First-principles data

At the r2SCAN meta-GGA level, V_O containing one H in amorphous In_1Ga_3Zn_2O_x (H bound to Ga/Zn at 1.56/1.91 Å, q = +1, no O closer to H than the one at 2.53 Å) (remark: a learned potential made the glass; this method's wavenumbers just missed their lab check) shows a harmonic ν$_{max}$ of H of 1939 cm-1 and a q$_{Bader}$(H) of -0.43 e.
At the r2SCAN meta-GGA level, a substitutional Ba impurity at the Hf site (BaHf) in baddeleyite-type HfO$_2$ (charge state -2) (remark: such values missed their lab check) shows an initial-state O 1s core-level binding energy shift relative to pristine bulk for an atom 2.4 Å from the defect center (3rd highest value among 3 inequivalent site types at that distance) of -1.08 eV, an initial-state O 1s core-level binding energy shift relative to the pristine crystal for an atom 2.4 Å from the defect center (2nd highest value among 3 inequivalent site types at that distance) of -0.91 eV, an initial-state ΔE$_B$(O 1s), defective minus perfect crystal, for a single atom 2.4 Å from the defect centre (highest signed value of 3 site types there) of -0.80 eV, an initial-state O 1s core-level shift ΔE$_B$ with respect to the perfect crystal for the atom at 2.5 Å from the defect centre of -0.71 eV, a mean initial-state O 1s binding energy shift of 3 atoms at 2.6 Å from the defect centre, relative to the pristine crystal of -0.86 eV and an initial-state O 1s core-level shift ΔE$_B$ with respect to the perfect crystal for the atom at 3.5 Å from the defect centre of -0.23 eV.
According to transition-state theory on HSE06-D3(BJ)//r2SCAN+rVV10, the reaction [C2H3O2]* + MoO2Cl2 → Cl* + [C2H3O2]MoO2Cl* at a full inhibitor layer of acetic acid (bound by AcOH + OH* → C2H3O2* + H2O; 4.1 per nm²), less one molecule per cell, on amorphous TiO2 with 4.1 OH per nm² (1.46 nm² cell, gas at 10 Pa) (remark: not checked against measurements; from a constrained structure, not a true saddle; one patch of a glass that a learned potential made; with estimated vibrations) has a log10 of the forward rate constant from the adsorbed state (s⁻¹) at 400 °C of 6.6.
According to LAK on r2SCAN geometries, an O atom (bonded to 1 In, 1 Ga and 1 Zn; 3.01 Å from the defect) at an O vacancy holding two H (charge 0; as two H on metals; the missing O was bonded to 2 In and 1 Ga; nearest metals Ga at 1.8 Å, In at 2.3 Å, In at 2.4 Å, Ga at 3.2 Å and Ga at 3.4 Å) in amorphous InGaZnO4 of low density (5.24 g/cm³) (remark: such values missed their lab check; a learned potential made the glass) has a ¹⁷O quadrupole coupling C_Q (eQV_zz/h) of 5.15 MHz.
At the rev-vdW-DF2 level, the surface reaction Ru(cyclo[C(CH$_2$)CHCHCHCH])_ads → Ru_ads + cyclo[C(CH$_2$)CHCHCHCH]_ads on Ru(0001) (remark: DFT didn't follow the whole path) shows a r(Ru···C) of the scissile bond in the transition structure of 2.29 angstrom, an imaginary frequency of the transition state (magnitude, rigid slab) of 52 cm-1, a transition-state net Bader charge of the adsorbate of -0.56 e and a change in forward activation energy on including zero-point energy of -0.08 eV.
At the B2GP-PLYP-D3(BJ)//ωB97X-D3(BJ) level, the gas-phase dissociative electron attachment e⁻ + BMe(OH2) → B(OH2) + CH3⁻ (remark: not checked against measurements) shows a 0 K thermochemical threshold energy of 3.90 eV.
According to HSE06 on r2SCAN geometries, an extra Li atom in amorphous SiOCN with 11% H (charge +1, mean over cells) (remark: not checked against measurements; the glass is a bond-switching model) has an activation barrier for moving 10 Å from the ground-state site of 0.87 eV.
According to optB88-vdW//rev-vdW-DF2, NO adsorbed on the Rh(211) surface (remark: the same calculation in rev-vdW-DF2 missed its lab check) has a ΔE$_{ads}$ (negative for stable adsorption) of -2.83 eV and a formation energy taking NH$_3$(g), H$_2$O(g) and H$_2$(g) as reference states of 1.27 eV.
According to RPBE//rev-vdW-DF2, the reaction SiBrCl3* → SiBrCl2* + Cl* on Si-terminated NbSi2(10-12) (remark: the reactant is unbound in this method, so this means little) has a barrier height from the adsorbed reactant to the transition state of 0.73 eV.
According to DFT (PBEsol), the band of the Si-O stretch of OH bonded to Si (mixed with the motion of the slab's own bonds; the higher in wavenumber of 2 such; one mode per cell) at the reacting site after the step O-SiH2I* + H2O → O-SiH2(OH)* + HI (earlier: SiH2I2 binds at O-H and loses I as HI) on low-cristobalite SiO$_2$(101) (single-silanol coverage: 4.9 nm⁻²) (cell area 1.6 nm²) (remark: not checked against measurements; the product may have lower forms; rough, from few k-points) has an infrared band strength per cell, summed over the two in-plane axes of 47 km/mol.
According to transition-state theory on optB88-vdW//r2SCAN+rVV10 (no better than guessing on published processes), the initial uptake of methoxo(methyl)bis(methylcyclopentadienyl)hafnium after the inhibitor trimethoxy(propyl)silane (100 Pa; a full layer wherever it stays) on bare tungsten(110) versus amorphous SiO$_2$, OH coverage 4.1 nm⁻² (precursor gas at 10 Pa) (remark: r2SCAN+rVV10 missed its lab check on sticking probabilities; first steps on ideal surfaces, not a film's selectivity; one patch of a glass that a learned potential made; the limits are for a further step that takes 1 s or no time; the reference surface relaxed to a lower form; the slab has a lower form; this approach missed its lab check on selectivity) has a lower bound on log10 of the ratio of uptake rates, W(110) to SiO$_2$, at 150 °C of -14.7 and an upper bound of log_10(r_W(110)/r_SiO$_2$), r = uptake rate, at 150 °C of 0.0.
At the ωB97M-V//ωB97X-D3(BJ) level, the gas-phase reaction NH3 + SiH(OSiH3)3 → H2 + Si(NH2)(OSiH3)3 (second reactant: a molecular model of a hydride; surface modeled: silica) (remark: not checked against measurements) shows a ΔH‡(298 K) relative to separated reactants on the singlet surface of 136.9 kJ/mol.
According to PBE0-D3(BJ)/SMD//B3LYP-D4 with 12 explicit outer waters, the formation of [Hf(SO$_3$)(OH)$_2$(H$_2$O)$_3$] from [Hf(OH)$_4$(H$_2$O)$_2$], HSO$_3$⁻ and H⁺ in aqueous solution with release of H$_2$O (ligand, in any protonation state: sulfite) (remark: not checked against measurements, and ωB97M-V/SMD's mean absolute error on binding constants is 1.8 log units) has a logarithm of the equilibrium constant (log_10 K) at 25 °C of 7.2.
According to ωB97M-V//ωB97X-D3(BJ), gaseous C2F3Br (name: bromotrifluoroethylene) (remark: not checked against measurements) has an adiabatic EA of 0.63 eV and a vertical detachment energy (VDE) of the anion of 3.00 eV.
According to HSE06 ΔSCF on r2SCAN geometries, a Ga atom (neighbours O at 1.81, 1.85 and 1.91 Å; H at 1.60 Å; nearest metal Ga at 2.89 Å; 1.6 Å from the defect) at an O vacancy holding one H (charge +1; as H on metal; the missing O was bonded to 1 In and 2 Ga; nearest metals Ga at 1.8 Å, In at 2.0 Å, Ga at 2.7 Å, Ga at 3.0 Å and In at 3.2 Å) in amorphous In-Ga oxide (In:Ga = 1:1) (remark: not checked against measurements; a learned potential made the glass; without the cell's charged background, about 0.2 eV higher per unit of positive charge) has a XPS chemical shift ΔE$_b$ of the Ga 2p level relative to its mean in the defect-free film of -0.29 eV.
At the r2SCAN-D4//ωB97X-D3(BJ) level, the electron-attachment-induced cleavage of vapor-phase RuCl2Br into neutral RuClBr and the atomic chlorine anion (remark: not checked against measurements) shows a 0 K thermochemical threshold energy of -0.70 eV.
According to PBE0-D4//rev-vdW-DF2, solid Al(C9H21Si2)3 (C9H21Si2 has SMILES C[Si](C)(C)C=C[CH-][Si](C)(C)C) (molecular crystal, space group P-1, 2 formula units per primitive cell) (remark: the same calculation in rev-vdW-DF2 missed its lab check on differences between like compounds) has a vibrationless sublimation energy Δ$_{sub}$E at 0 K of 142.8 kJ/mol, an approximate solid-to-gas enthalpy change at 298 K (static energy change − 2RT) of 137.8 kJ/mol and a static sublimation energy (D4 dispersion term only) of 180.7 kJ/mol.
At the RPBE//r2SCAN+rVV10 level, the reaction AsH3(g) → AsH2* + H* (dissociative adsorption) at the two atoms of one dimer (bare Si and bare Si) on clean Si(001)-2×1 at an in-plane strain of +1.5% (2.44 nm² surface cell) (remark: r2SCAN+rVV10 missed its lab check on barriers) shows an E$_a$ from the adsorbed state of 0.50 eV, a transition state energy with respect to the isolated reactants of 0.05 eV and an activation energy of the reverse reaction of 1.98 eV.
At the B2GP-PLYP-D3(BJ)//ωB97X-D3(BJ) level, the gas-phase dissociative electron attachment e⁻ + AlH2(hmds) → AlH2⁻ + hmds (hmds: bis(trimethylsilyl)amido) (remark: not checked against measurements) shows a 0 K thermochemical threshold energy of 3.93 eV.
According to r2SCAN meta-GGA, a (110) slab of FeAl (Pm$\bar{3}$m) (16.1 Å thick slab, relaxed (1×1) surface cell, cleaved between planes 2.01 Å apart, both surfaces terminated by Fe and Al, Fe atom 2.28 Å below the topmost atom) (remark: a lower, probably false magnetic state was set aside) has an outward displacement from the ideal bulk position of 0.07 angstrom, an in-plane displacement from the bulk position of 0.00 angstrom, a Bader charge of -1.52 e and a shortest Fe-Fe interatomic distance of 2.301 angstrom.
At the HSE06//r2SCAN+rVV10 level, the reaction S(surface) + HCl(g) + 1/2 H2(g) → Cl(surface) + H2S(g) on 2D MoS$_2$ (one monolayer thick) after swapping 11.5 S atoms per square nanometre for Cl (1.40 nm² surface cell) (remark: not checked against measurements) shows a coverage-averaged reaction energy, 0 → this coverage of 1.08 eV and an average ΔE of reaction over the coverage range from 8.6 per nm² to the present coverage of 0.58 eV.
According to ωB97X-D3(BJ), gaseous RhH3 (name: rhodium trihydride) has a zero-point energy of 0.570 eV.
According to rev-vdW-DF2, Hf in place of one Ti atom 1.0 Å below the Si-terminated C54-TiSi2(111) surface (axes a < b < c) (remark: this method missed its lab check on pure metals; the clean surface is partly reconstructed) has an E$_{sub}$ (Hf replacing Ti, solid Hf and Ti as references) of 0.25 eV and an impurity segregation energy, E(this site) − E(same site type 4.7 Å deep) of -0.09 eV.
According to rev-vdW-DF2, one Cr atom on free-standing monolayer 1H-NbS2 with one S vacancy in the upper face (where it lands from below) (remark: the same calculation in r2SCAN+rVV10 missed its lab check) has a height relative to the layer mid-plane (negative below) of -2.14 angstrom.